DFT results

isolated Xe⁰–Bi⁰ atom pair, lowest electronic state found, head-on collision, by centre-of-mass energy by scalar-relativistic ωB97M-V (remark: not checked against measurements; lacks spin-orbit coupling, which matters here) => distance of closest approach (at 1 eV) 2.931 Å, distance of closest approach (at 3 eV) 2.422 Å, distance of closest approach (at 10 eV) 2.039 Å, distance of closest approach (at 30 eV) 1.709 Å, distance of closest approach (at 100 eV) 1.357 Å
the gas-phase dissociative ionization e⁻ + AsH2Cl → AsH2 + Cl⁺ + 2 e⁻ by B2GP-PLYP-D3(BJ)//ωB97X-D3(BJ) (remark: not checked against measurements) => thermochemical threshold energy at 0 K 15.95 eV
O vacancy filled by one H in amorphous In-Ga-Zn oxide, In:Ga:Zn atomic ratio 3:1:1, charge 0, with H bonded to Zn at 1.66 Å, In at 2.15 Å, In at 2.36 Å, and 2.42 Å from the nearest O by r2SCAN (remark: a learned potential made the glass) => Bader charge of H -0.46 e
h-boron nitride (space group No. 194), C<sub>B</sub> center, at the measured lattice, charge 0, spin 1/2, about C3v symmetry, nucleus: B with 3 N at 1.44 Å, 4.34 Å from the atom with the most spin, mean of 3 alike by HSE06 (remark: in a test radical the isotropic part was over 25% off the all-electron value) => isotropic ¹¹B hyperfine coupling a -0.03 MHz, axial ¹¹B hyperfine coupling b (A∥ = a + 2b) -0.39 MHz
α-cristobalite SiO2(101) with 4.9 NH2 per nm², reaction N-H* + InMe3 → N-InMe2* + CH4 (first ligand exchange), 1.63 nm² cell by r2SCAN+rVV10 (remark: the surface is metastable, as it has a lower form) => length of the new In-N bond in the product 2.12 Å
Cu<sub>2</sub>O(100) surface bearing 5.6 bridging OH groups per nm², representing the native oxide of copper, H2O adsorbed on a full inhibitor layer of acetylacetone (enol) (bound by Hacac + OH* → C5H7O2* + H2O; 2.8 per nm²), 1.43 nm² cell by transition-state theory on rev-vdW-DF2//r2SCAN+rVV10 (remark: r2SCAN+rVV10 missed its lab check on layers' densities and losses) => log10 of the rate constant of molecular desorption in s⁻¹ (150 °C) 12.4
transition state of the gas-phase protolysis IrCp(CO)2 + HCOOH → Ir(HCOO)(CO)2 + CpH, singlet path by ωB97X-D3(BJ) => Ir-C distance (breaking bond) 2.37 Å, Ir-C Mayer bond order (breaking bond) 0.81, H-O distance (breaking bond) 1.23 Å, H-O Mayer bond order (breaking bond) 0.45, Ir-O distance (forming bond) 2.11 Å, Ir-O Mayer bond order (forming bond) 0.38
an extra Na atom in hydrogenated amorphous silicon carbonitride (SiCN:H) with 21% H, charge +1, mean over cells by HSE06 on r2SCAN geometries (remark: not checked against measurements; the glass is a bond-switching model; the guest binds to a flaw of the glass in some cells) => barrier to migrate 10 Å from its lowest site 1.69 eV
amorphous WO3 with 4.1 OH per nm² (a model of tungsten's native oxide), full inhibitor layer of bis(dimethylamino)dimethylsilane (bound by SiMe2(NMe2)2 + 2 H* → SiC4H13N* + C2H7N), 1.46 nm² cell, 2.0 molecules per nm² by r2SCAN+rVV10 (remark: one patch of a glass that a learned potential made; the first product reacted further) => diameter of the widest opening once the most weakly held molecule is removed 6.4 Å, fraction of the surface covered by the molecules' van der Waals spheres 0.79, diameter of the widest opening 2.8 Å, mean height of the molecules' top atoms above the surface 3.1 Å
NbNiP (space group No. 62), r2SCAN structure, axes b < a < c by HSE06 + Boltzmann transport with a constant mean free path (remark: the same calculation in r2SCAN missed its lab check; the mean Hall coefficient's sign depends on the scattering that is assumed) => ordinary weak-field Hall coefficient at 295 K (negative if electron-like) (field along a) 22.4 ×10⁻¹⁰ m³/C, ordinary weak-field Hall coefficient at 295 K (negative if electron-like) (field along b) 24.6 ×10⁻¹⁰ m³/C, ordinary weak-field Hall coefficient at 295 K (negative if electron-like) (field along c) -33.0 ×10⁻¹⁰ m³/C, ordinary weak-field Hall coefficient at 295 K (negative if electron-like) (averaged over directions) 4.67 ×10⁻¹⁰ m³/C
gas-phase dissociative ionization e⁻ + InBr3(NHMe2) → InBr3 + HNMe2⁺ + 2 e⁻ by ωB97M-V//ωB97X-D3(BJ) (remark: not checked against measurements) => thermochemical threshold energy at 0 K 9.63 eV
lone zinc atom on a free-standing one-layer 1H-MoSe<sub>2</sub> membrane with one missing Se atom in the top face, where it lands from above, in a periodic sheet of 80 atoms by HSE06+rVV10 on r2SCAN+rVV10 geometries => highest filled level relative to the vacuum (on the atom's side) -5.59 eV, lowest empty level relative to the vacuum (on the atom's side) -4.20 eV